DFT results

Be$_{2}$YbAs$_{2}$ in P$\bar{3}$m1, No. 164 by r2SCAN -> G-modulus 52.6 GPa, modulus of elasticity 129 GPa
FeTiAs in Pnma, No. 62 by PBE -> E$_{form}$ -0.69 eV/atom
BeMoO4 in P63mc by r2SCAN -> atomic volume 19.7 Å³/atom
Sn$_{2}$Ti$_{5}$Si in I4/mcm, No. 140 by PBEsol -> E$_{form}$ -0.58 eV/atom
Zr$_{2}$CAs in R$\bar{3}$m, No. 166 by r2SCAN -> E$_{form}$ -1.10 eV/atom
TcNiO$_{3}$ in R3, No. 146 by r²SCAN+U -> atomic volume 10.4 Å³/atom
CuY$_{2}$O$_{4}$ in I4/mmm, No. 139 by r2SCAN -> atomic volume 12.3 Å³/atom
Pt$_{5}$FeMn$_{4}$ in P4/m, No. 83 by r2SCAN -> E$_{form}$ -0.65 eV/atom